HSE06 gives Ge on Ga's site with added H near the interface of Si3N4 on the polar faces of GaN (3.2 Å into the GaN from interface 1, the Ga face, (0001), of GaN against Si3N4) (remark: one site in one model; not checked against measurements) a hydrogen binding energy (> 0 if bound) relative to the interstitial 4.9 Å within GaN, E_F at the CBM of GaN of 0.80 eV.